Computed values

With r2SCAN meta-GGA, we obtain for Al2SbAs (No. 122) a net spin moment of 0.00 Bohr magnetons per atom.
With r2SCAN meta-GGA, we obtain for ThSe (Fm-3m) a net spin moment of 0.00 Bohr magnetons per atom.
Calculations on Sc6N5H (C2/m) with r2SCAN meta-GGA yield a net spin moment of 0.00 Bohr magnetons per atom.
With r2SCAN+rVV10, we obtain for CuZn2GaTe4 (No. 121) a net spin moment of 0.00 Bohr magnetons per atom.
Calculations on HgTeSe2 (P21/c) with r2SCAN+rVV10 yield a net spin moment of 0.00 Bohr magnetons per atom.
With r2SCAN meta-GGA, we obtain for HfTa4C5 (I4/m) a net spin moment of 0.00 Bohr magnetons per atom.
With r2SCAN meta-GGA, we obtain for PtSi15C16 (No. 121) a net spin moment of 0.00 Bohr magnetons per atom.
With r2SCAN meta-GGA, we obtain for CsCuO2 (No. 63) a net spin moment of 0.00 Bohr magnetons per atom.
With r2SCAN+rVV10, we obtain for Sr2CaZr3O9 (No. 123) a net spin moment of 0.00 Bohr magnetons per atom.
With r2SCAN+rVV10, we obtain for B2 TaMo a net spin moment of 0.00 Bohr magnetons per atom.
Calculations on ErPtSn (No. 189) with r2SCAN meta-GGA (remark: 4f moments left out) yield a net spin moment of 0.00 Bohr magnetons per atom.
Calculations on Ga2Se5 (No. 12) with r2SCAN+rVV10 yield a net spin moment of 0.00 Bohr magnetons per atom.
With r2SCAN meta-GGA, we obtain for Li4HfS4 (No. 121) a net spin moment of 0.00 Bohr magnetons per atom.
Calculations on CdIn4P4S (No. 160) with r2SCAN meta-GGA yield a net spin moment of 0.00 Bohr magnetons per atom.
With r2SCAN meta-GGA, we obtain for NiPtGa (No. 12) a net spin moment of 0.00 Bohr magnetons per atom.
Calculations on FeRh6Al3 (No. 11) with r2SCAN meta-GGA (remark: the magnetic order is undecided) yield a net spin moment of 0.00 Bohr magnetons per atom.